At the HSE06 under pressure (with r2SCAN's cells and pressures) level, CoRhS3 (R-3) shows a dE_g/d ln V of the lowest direct gap (HSE06) of 0.96 eV.